Computed values

Compound	Symmetry	Functional	Result
ZrAgIn	F-43m	the study of doping limits (r²SCAN, against HSE06's band edges)	p-type Fermi-level pinning energy above the valence-band maximum 0.21 eV
ZnIn2GeN4	Pmn21	the study of doping limits (r²SCAN+rVV10, against HSE06's band edges)	p-type Fermi-level pinning energy above the valence-band maximum 1.35 eV; n-type pinning energy below the CBM -1.184 eV
2H ε-gallium selenide	-	the study of doping limits (r²SCAN+rVV10, against HSE06's band edges)	p-type Fermi-level pinning energy above the valence-band maximum -0.85 eV
Ba3Rh(CN)3	P6_3/m	the study of doping limits (r²SCAN, against HSE06's band edges)	p-type Fermi-level pinning energy above the valence-band maximum -0.35 eV